[DFT-r2SCAN] (110) TiV2N surface (P4/nmm): surface energy = 2.19 J/m2
[r2SCAN+rVV10] (001) monocalcium aluminate surface (P2_1/m): surface energy = 1.46 J/m2
[DFT-r2SCAN] (10-13) Mn2Co3Al surface (P-3m1): surface energy = 2.51 J/m2
[r2SCAN+rVV10] (-121) AgHg7In32Se24 surface (P1): surface energy = 0.38 J/m2
[DFT-r2SCAN] NiPdSi2 (Pmc21), (011) surface, no spin: surface energy = 1.63 J/m2
[DFT-r2SCAN] (110) LuAg4 surface (I4/m): surface energy = 1.28 J/m2
[r2SCAN+rVV10] (0001) NaLuO2 surface (R-3m): surface energy = 1.15 J/m2
[DFT-r2SCAN] (2-1-16) GdAg3Se3 surface (R-3): surface energy = 0.35 J/m2
[DFT-r2SCAN] HfZr5N3 (Cmmm), (110) surface: surface energy = 2.02 J/m2
[DFT-r2SCAN] (10-11) ordered LiTa0.75Nb0.25O3 surface (R3): surface energy = 1.28 J/m2
[DFT-r2SCAN] (211) cubic antiperovskite Sr3AsN surface: surface energy = 0.78 J/m2
[DFT-r2SCAN] Fe2Co2Al (I4/mmm), (001) surface: surface energy = 2.64 J/m2
[r2SCAN+rVV10] (120) orthorhombic zinc tin nitride surface (Pna2_1): surface energy = 1.79 J/m2
[DFT-r2SCAN] (001) LaRuGe surface (P4/nmm): surface energy = 0.42 J/m2
[DFT-r2SCAN] (150) ScNbB3 surface (Cmcm): surface energy = 3.15 J/m2
[DFT-r2SCAN] sulvanite-type Cu3TaS4 (P-43m), (100) surface: surface energy = 0.49 J/m2
[DFT-r2SCAN] (110) weberite-type calcium pyroantimonate surface (remark: may be polar): surface energy = 1.58 J/m2
[DFT-r2SCAN] Pd4Pt4Cd (I4/mmm), (110) surface: surface energy = 1.77 J/m2
[DFT-r2SCAN] (20-21) ordered Sc1.5Al0.5N surface (P6_3/mmc): surface energy = 1.50 J/m2
[r2SCAN+rVV10] (110) Sr19Al9N9 surface (C2/m): surface energy = 0.66 J/m2
[DFT-r2SCAN] (0001) Lu2MgNi9 surface (R3m): surface energy = 1.95 J/m2
[DFT-r2SCAN] (001) calcium carbonate surface (P-1): surface energy = 0.42 J/m2; vs measured: CaCO3 (R-3c): surface energy 0.23 J/m² (single crystal, solid-vapour)
[DFT-r2SCAN] (331) pyrochlore Mn2In2O7 surface (remark: may be polar): surface energy = 1.59 J/m2
[DFT-r2SCAN] LiBa4Mo2N7 (P2/c), (10-2) surface (remark: perhaps lowered by a distortion): surface energy = 0.83 J/m2
[DFT-r2SCAN] (101) MgBe15Sn16P32 surface (P-4): surface energy = 1.01 J/m2
[DFT-r2SCAN] (211) Y2AuSn surface (Amm2): surface energy = 1.11 J/m2
[DFT-r2SCAN] (201) Hf2ZrN4 surface (C2/m): surface energy = 1.17 J/m2
[r2SCAN+rVV10] (10-11) SrGeTeO6 surface (P312) (remark: may be polar): surface energy = 1.22 J/m2
[DFT-r2SCAN] (10-10) HfTi2N surface (P6_3/mmc): surface energy = 2.04 J/m2
[DFT-r2SCAN] Li3DyPd8Sn4 (Pm-3m), (210) surface: surface energy = 1.09 J/m2
[DFT-r2SCAN] (21-30) YNi4In6 surface (P-6m2), nonmagnetic calculation: surface energy = 1.05 J/m2
[r2SCAN+rVV10] (110) Y3InSe6 surface (Cmc2_1): surface energy = 0.61 J/m2